Computed values

wurtzite ZnO [P63mc], Cu on Zn's site next to N on O's site, charge -1, spin 1/2, about C3v symmetry; HSE06 hybrid DFT; total copper spin population: 0.70 electrons; total nitrogen spin population: 0.18 electrons; total oxygen spin population: 0.09 electrons; total zinc spin population: 0.03 electrons
HfSiO4 [I41/amd], Cu on Hf's site, charge -2, spin 1/2, about C2v symmetry; PBEsol on HSE06 geometries; total copper spin population: 0.70 electrons; total hafnium spin population: 0.00 electrons; total oxygen spin population: 0.29 electrons; total silicon spin population: 0.01 electrons
m-hafnium oxide, Cu in an interstitial position next to substitutional S on the O site, charge +2, spin 1/2, on the O site with 3 Hf at a mean 2.08 Å, about C1 symmetry; HSE06 hybrid DFT; total copper spin population: 0.56 electrons; total hafnium spin population: -0.01 electrons; total oxygen spin population: 0.31 electrons; total sulfur spin population: 0.13 electrons